We ran Boltzmann equation in r2SCAN, with Tm's mass set to 87.6 on Al3Sc2Tm3O12 garnet (temperature: 300, grain: 20, mass of: Tm, mass: 87.6) and found that its mean lattice thermal conductivity in grains of 20 nm at 300 K by the Boltzmann equation in r2SCAN, with one element's mass changed is 2.35 W/(m K).

When Cu2BeSiTe4 (space group I-42m) (temperature: 300, grain: 20, mass of: Be, mass: 112.4) is calculated with Boltzmann equation in r2SCAN+rVV10, with Be's mass set to 112.4, the mean lattice thermal conductivity in grains of 20 nm at 300 K by the Boltzmann equation in r2SCAN, with one element's mass changed is 2.31 W/(m K).